{"formula": "Cu2CdGeSe2S2", "sg": "P1", "xc": "SOGGA", "mixing energy relative to Cu2CdGeSe4 and Cu2CdGeS4 in the I-4 structure [meV/atom]": 2.610}